{"formula": "Ag2IrBr6", "sg": "R-3", "xc": "rVV10", "formation energy from the elements [eV atom⁻¹]": -0.56}
{"formula": "Ba5Ta2Nb2O15", "sg": "P3m1", "xc": "DFT-PBEsol", "formation energy from the elements [eV atom⁻¹]": -3.11}
{"formula": "Ge2Si7C3", "sg": "Cm", "xc": "r2SCAN-L", "remark": "doubtful: it includes the strain energy of another functional's geometry", "formation energy from the elements [eV atom⁻¹]": 0.26}
{"formula": "ZrPt4Hg2Au2", "sg": "Imm2", "xc": "DFT-PBEsol", "formation energy from the elements [eV atom⁻¹]": -0.21}
{"formula": "La3Mo2WN6", "sg": "C2/m", "xc": "LAK", "remark": "doubtful: it includes the strain energy of another functional's geometry", "formation energy from the elements [eV atom⁻¹]": -1.13}
{"formula": "V4N3", "sg": "I4/mmm", "xc": "PET-OMAD-S (machine-learned potential)", "formation energy from the elements [eV atom⁻¹]": -1.19}
{"formula": "Rb4Zn2PbSn", "sg": "Amm2", "xc": "vdW-DF-cx", "formation energy from the elements [eV atom⁻¹]": -0.17}
{"formula": "Ti3VC2P2", "sg": "P3m1", "xc": "DFT-HSE06", "remark": "doubtful: it includes the strain energy of another functional's geometry", "formation energy from the elements [eV atom⁻¹]": -1.09}
{"formula": "Pb2ZnO2Cl2", "sg": "C2/m", "case": "freestanding sheet, 1L nanosheet", "xc": "r2SCAN+rVV10", "formation energy from the elements [eV atom⁻¹]": -1.43}
{"formula": "NbWTe4", "sg": "Cm", "xc": "r2SCAN+D3(BJ)", "formation energy from the elements [eV atom⁻¹]": -0.30}
{"formula": "TlSe-type InGaTe2", "sg": "I4/mcm", "xc": "DFT-r2SCAN", "formation energy from the elements [eV atom⁻¹]": -0.36}
{"formula": "MgCdZnSe3", "sg": "P3m1", "xc": "PET-OMAD-S (machine-learned potential)", "formation energy from the elements [eV atom⁻¹]": -0.80}